compound & space group & case & functional & result \\
\hline
Sr-In-Sn compound SrInSn & P6₃mc, hexagonal & - & r2SCAN & volume per atom 30.5 A^3/atom \\
ScBa₂O₃F & P4/nmm, tetragonal & -2.4% [001] uniaxial strain & HSE06 & average strain perpendicular to the loading direction 0.663 % \\